CH3-terminated amorphous SiO2 (4.1 Si-CH3 nm⁻²), surface Si atom (bonded to 3 O and C; 2.7 Å below the adsorbate-free surface's top heavy atom) beside reacted XeF2 (split into Xe (with no bond to the surface), CH3F (with CH3 from the slab, with no bond to the surface) and F (on Si)), coverage 0.69 × 10¹⁴ cm⁻² by HSE06 ΔSCF on r2SCAN+rVV10 geometries (remark: its lab check passed, but had no case like this; one small patch, and a learned potential made the glass; other products may be lower) => BE(Si 2p3/2) relative to E_vac of the surface prior to adsorption (single-line experimental calibration) 107.61 eV, Si 2p3/2 core-level shift with respect to the substrate line -0.49 eV
electron-induced heterolytic cleavage AlHFCl → AlFCl⁺ + H⁻ in the gas phase by ωB97M-V//ωB97X-D3(BJ) (remark: not checked against measurements) => thermochemical threshold at 0 K 11.01 eV
O-precovered Ru(0001) (0.25 ML, hcp sites, 2×2), surface O atom (bonded to H and 2 Ru; 0.5 Å above the adsorbate-free surface's top heavy atom) beside the adsorbed product of the step H2S → SH* + H* (H2S dissociates at a bond to H), coverage 0.99 × 10¹⁴ cm⁻² by r2SCAN+rVV10 (remark: the product may have lower forms) => length of the O–H bond 0.97 Å, shortest O–Ru bond length 2.13 Å, longest O–Ru bond length 2.15 Å
amorphous indium zinc oxide with an atomic In:Zn ratio of 5:1, O atom (of a hydroxyl; neighbours In at 2.13 Å (which has 6 O), In at 2.42 Å (5 O), In at 2.50 Å (6 O), In at 2.62 Å (5 O); H at 1.014 Å; 1.01 Å from the defect) at interstitial H (charge -1; as a hydroxyl; nearest metals In at 2.5 Å, In at 2.6 Å, In at 2.6 Å, In at 2.7 Å and In at 3.0 Å) by LAK on r2SCAN geometries (remark: such values missed their lab check; a learned potential made the glass; it may ionize in a larger cell; metals trap two of the electrons, and in HSE06 such forms are almost never as stable as charge +1; includes a lasting rearrangement of the glass) => ¹⁷O quadrupolar coupling constant C_Q -4.26 MHz, quadrupolar asymmetry parameter η_Q 0.11
the gas-phase ion-pair formation e⁻ + RuF(CO)2 → Ru(CO)2⁺ + F⁻ + e⁻ by PBE0-D3(BJ)//ωB97X-D3(BJ) (remark: not checked against measurements) => thermochemical threshold at 0 K 9.01 eV
cubic indium monophosphide in F-43m, cubic, yttrium-on-indium substitution (Y_{In}), neutral, defect concentration 1 × 10²⁰ cm⁻³ by PBEsol (partly with r2SCAN force constants) + T-matrix and Boltzmann transport (remark: the same calculation in r2SCAN missed its lab check) => k_L (T = 200 K) 30.2 W m⁻¹ K⁻¹, k_L (T = 400 K) 16.7 W m⁻¹ K⁻¹, k_L (T = 600 K) 11.3 W m⁻¹ K⁻¹
bare C54-TiSi2(001), O atom (bonded to Si and Ti of the surface) of adsorbed atomic O, coverage 0.64 per nm² by RPBE ΔSCF on r2SCAN+rVV10 geometries (remark: not checked against measurements; the thin slab distorts; the surface is metastable, as it has a lower form) => O 1s BE shift from O with 2 bonded H neighbors in H2O vapor (WF of the adsorbate-free surface added) -6.36 eV
Al atom dissolved interstitially in amorphous Ru70Ta30, largest-void insertion with ionic relaxation, mean of the per-site values by r2SCAN (remark: a learned potential made the glass) => net Bader charge on Al in the relaxed resting position 1.80 e, Al Bader volume at the local minimum 6.1 Å³, magnetic moment on Al at its relaxed site 0.0 μ_B, first-neighbour distance of the Al atom at its local energy minimum 2.46 Å
Si(100)-(2×1) with one OH and one H coadsorbed on each dimer in a non-alternating arrangement along the row, Cl atom (in ClMoO2; bonded to Mo) of the adsorbed product of the step O-H* + MoO2Cl2 → O-MoO2Cl* + HCl, coverage 0.85 × 10¹⁴ cm⁻² by PBEsol ΔSCF on r2SCAN+rVV10 geometries (remark: not checked against measurements; the product may have lower forms; less sure, as electrons probably drifted into a level that the hole pulls down) => Cl 2p3/2 XPS chemical shift referenced to the Cl atom bonded to Mo in the free MoO2Cl2 molecule -2.58 eV
non-crystalline In–Ga–Zn oxide with [In]:[Ga]:[Zn] = 1:2:1, O atom (neighbours Ga at 1.81 Å (which has 4 O), Zn at 1.94 Å (5 O), Zn at 2.10 Å (4 O); 3.42 Å from the defect) at interstitial H (charge -1; as H on metal; nearest metals Zn at 1.8 Å, In at 1.9 Å, Zn at 2.8 Å, Ga at 3.0 Å and Zn at 3.2 Å) by r2SCAN ΔSCF (remark: not checked against measurements; a learned potential made the glass; usually not the lowest form at this charge; includes a lasting rearrangement of the glass; without the cell's charged background, about 0.2 eV higher per unit of positive charge) => O 1s chemical shift in binding energy, referenced to the average of all O sites in the defect-free film -0.83 eV
HF on a 2×2 GaAs(100) surface terminated in As dimers, one H per dimer, molecularly adsorbed at 0.78 per nm² by HSE06-D3//r2SCAN+rVV10 (remark: not checked against measurements) => adsorption energy, defined as E(adsorbate/surface) − E(surface) − E(free adsorbate) -0.28 eV
SiO2 film on the Si(001) substrate in model 3, O atom (bonded to 2 Si at 1.61 to 1.68 Å with an angle of 131°; 3.1 Å from the defect's centre; 1.5 Å into the amorphous SiO2 from the interface) at a Si dangling bond (backed by three Si, a centre of the Pb family) (charge -1; 0.7 Å into the Si from the interface) in a stack by HSE06 (remark: one small model of the interface) => net charge on O from ground-state IAO population analysis -0.92 e
unsupported 16-cation-layer (101) slab cleaved from ferroelectric o-Hf0.5Zr0.5O2 (Pca21), c-axis polarization, alternating hafnium and zirconium planes, uncovered surfaces by r2SCAN+rVV10 (remark: not checked against measurements; it may have no barrier to the lower form; only metastable) => avg. O bond length (O CN = 2, negative polar face) 1.99 Å, mean Bader charge on O atoms coordinated to 2 cations on the negatively poled surface -1.24 e, avg. O bond length (O CN = 3, negative polar face) 2.14 Å, mean Bader charge on O atoms coordinated to 3 cations on the negatively poled surface -1.31 e
clean InAs(001)-c(4×4)β surface, reaction 2 As (top layer) → As2(g) + a dimer vacancy (desorption of a group V dimer) at the two atoms of one dimer (bare As and bare As), dimer at the centre of its block, simulation cell of 1.48 nm² by HSE06-D3(BJ)//r2SCAN+rVV10 (remark: not checked against measurements; for the first to leave a perfect terrace; no saddle was found) => activation energy 4.20 eV
non-crystalline HfO2 with 6.7 surface OH groups per square nanometer, reaction Hf(NEtMe)4 → HfC12H32N4(H)* (in which the surface's O-H bond parts, with what it took from the surface in brackets; Hf(NEtMe)4 = tetrakis(ethylmethylamido)hafnium) at a full inhibitor layer of butylphosphonic acid (bound by BuPO3H2 + OH* → PC4H10O3* + H2O; 3.3 per nm²), at a gas pressure of 10 Pa, in a 1.19 nm² simulation cell by transition-state theory on HSE06-D3(BJ)//r2SCAN+rVV10 (remark: not checked against measurements; an unconfirmed saddle; one patch of a glass that a learned potential made; the product can fall back, so it assumes a further step that takes 1 s; with estimated vibrations) => log10(net TOF / s⁻¹) at 150 °C, without competing reactions -20.7, log10(net TOF / s⁻¹) at 250 °C, without competing reactions -20.6, log10(net TOF / s⁻¹) at 350 °C, without competing reactions -20.6
gas-phase dissociative ionization e⁻ + Si(OH)(OtBu)3 → Si(OH)(OtBu)2 + OtBu⁺ (rearranged) + 2 e⁻ by PBE0-D3(BJ)//ωB97X-D3(BJ) (remark: not checked against measurements) => thermochemical threshold at 0 K 11.05 eV